Calculated properties

transition-state theory on HSE06-D3(BJ)//r²SCAN+rVV10 run on NH2/NH-terminated amorphous Si3N4 (4.3 NH2/nm², 4.3 NH/nm²), reaction [C2H3O2]* + Hf(MeCp)2Me(OMe) → Me* + [C2H3O2]Hf(MeCp)2(OMe) (Hf(MeCp)2Me(OMe) = methoxo(methyl)bis(methylcyclopentadienyl)hafnium) at a full inhibitor layer of acetic acid (bound by AcOH + NH2* → C2H3O2* + NH3; 4.3 per nm²), A = 1.16 nm², P = 10 Pa (remark: not checked against measurements; an unconfirmed saddle; its edge-sharing tetrahedra may be unusually reactive; one patch of a glass that a learned potential made; the separated products may be too high; the slab has a lower form; with estimated vibrations) finished: log10(r_net / s⁻¹) per site at 150 °C, competing reactions neglected = -29.4, log10(r_net / s⁻¹) per site at 250 °C, competing reactions neglected = -24.8, log10(r_net / s⁻¹) per site at 350 °C, competing reactions neglected = -21.6
transition-state theory on r²SCAN+rVV10 run on methylated a-SiO2 (SiOCH model) with 2.8 Si-CH3 and 1.4 OH per nm², reaction O-H* + AlHMe2 → O-AlMe2* + H2 (AlHMe2 = hydridodimethylaluminium), A = 1.45 nm², P = 10 Pa (remark: this method missed its lab check on sticking probabilities; one patch of a glass that a learned potential made; the slab may have a lower form) finished: log10(r_net / s⁻¹) per site at 150 °C, competing reactions neglected = 4.5, log10(r_net / s⁻¹) per site at 250 °C, competing reactions neglected = 4.5, log10(r_net / s⁻¹) per site at 350 °C, competing reactions neglected = 4.4, log10(r_net / s⁻¹) per site at 450 °C, competing reactions neglected = 4.2
transition-state theory on optB88-vdW//r²SCAN+rVV10 run on a-Al2O3 with a surface OH coverage of 7.2 per nm², reaction GeH4 → GeH3* + H*, A = 1.11 nm², P = 10 Pa (remark: r2SCAN+rVV10 missed its lab check on sticking probabilities; includes a surface proton's move; one patch of a glass that a learned potential made; the product can fall back, so it assumes a further step that takes 1 s; the slab has a lower form; with estimated vibrations) finished: log10(r_net / s⁻¹) per site at 150 °C, competing reactions neglected = -19.1, log10(r_net / s⁻¹) per site at 250 °C, competing reactions neglected = -17.7, log10(r_net / s⁻¹) per site at 350 °C, competing reactions neglected = -16.7, log10(r_net / s⁻¹) per site at 450 °C, competing reactions neglected = -16.0
transition-state theory on rev-vdW-DF2//r²SCAN+rVV10 run on clean W(110), reaction HfCp(NMe2)3 → C11H22HfN3* + H* (by C-H scission; HfCp(NMe2)3 = (cyclopentadienyl)tris(dimethylamido)hafnium) at a full inhibitor layer of butanoic acid (bound by nPrCOOH → C4H7O* + O* + ½ H2; 4.0 per nm²), less one molecule per cell,, A = 1.48 nm², P = 10 Pa (remark: not checked against measurements; assumes that the H is carried off; with estimated vibrations) finished: log10(r_net / s⁻¹) per site at 150 °C, competing reactions neglected = -0.1, log10(r_net / s⁻¹) per site at 250 °C, competing reactions neglected = -1.4, log10(r_net / s⁻¹) per site at 350 °C, competing reactions neglected = -2.3
transition-state theory on r²SCAN+rVV10 run on bare Ru(0001), reaction Ru(EtCp)2 → C14H17Ru* + H* (by C-H scission; Ru(EtCp)2 = bis(ethylcyclopentadienyl)ruthenium) at a full inhibitor layer of trimethylamine (bound by NMe3 → C3H8N* + ½ H2; 3.2 per nm²), less one molecule per cell,, 1.57 nm² cell, gas at 10 Pa (remark: not checked against measurements; assumes that the H is carried off; with estimated vibrations) finished: log10(r_net / s⁻¹) per site at 150 °C, competing reactions neglected = 4.2, log10(r_net / s⁻¹) per site at 250 °C, competing reactions neglected = 4.1, log10(r_net / s⁻¹) per site at 350 °C, competing reactions neglected = 4.1
transition-state theory on optB88-vdW//r²SCAN+rVV10 run on a-HfO2 with a surface OH coverage of 6.7 per nm², reaction O-H* + Hf(MeCp)2Me2 → O-Hf(MeCp)2Me* + CH4 (Hf(MeCp)2Me2 = dimethylbis(methylcyclopentadienyl)hafnium) at a full inhibitor layer of (dimethylamino)trimethylsilane (bound by SiMe3(NMe2) + H* → SiC3H9* + C2H7N; 2.5 per nm²), less one molecule per cell,, A = 1.19 nm², P = 10 Pa (remark: not checked against measurements; one patch of a glass that a learned potential made; other bonds change too; with estimated vibrations) finished: log10(r_net / s⁻¹) per site at 150 °C, competing reactions neglected = -5.2, log10(r_net / s⁻¹) per site at 250 °C, competing reactions neglected = -4.5, log10(r_net / s⁻¹) per site at 350 °C, competing reactions neglected = -4.2
transition-state theory on rev-vdW-DF2//r²SCAN+rVV10 run on clean Cu(111), reaction HfCp(NMe2)3 → Hf(C5H5)(NMe2)2* + NMe2* (HfCp(NMe2)3 = (cyclopentadienyl)tris(dimethylamido)hafnium) at a full inhibitor layer of 3-hexyne (bound by hexyne → C6H9* + ½ H2; 2.7 per nm²), A = 1.48 nm², P = 10 Pa (remark: not checked against measurements; from a constrained structure, not a true saddle; the final products' energy is unknown; with estimated vibrations) finished: log10(r_net / s⁻¹) per site at 150 °C, competing reactions neglected = -33.7, log10(r_net / s⁻¹) per site at 250 °C, competing reactions neglected = -28.3, log10(r_net / s⁻¹) per site at 350 °C, competing reactions neglected = -24.6
transition-state theory on rev-vdW-DF2//r²SCAN+rVV10 run on dimerized (100) face of Si0.5Ge0.5 (2×1 reconstruction, every dimer atom singly Cl-terminated), reaction Cl* + Ge2H6 → H* + GeH2(GeH3)Cl, A = 1.22 nm², P = 10 Pa (remark: this method missed its lab check on sticking probabilities; a lower path may exist; a lower, reacted state exists; one random arrangement of the alloy) finished: log10(r_net / s⁻¹) per site at 150 °C, competing reactions neglected = -12.8, log10(r_net / s⁻¹) per site at 250 °C, competing reactions neglected = -10.3, log10(r_net / s⁻¹) per site at 350 °C, competing reactions neglected = -8.6, log10(r_net / s⁻¹) per site at 450 °C, competing reactions neglected = -7.3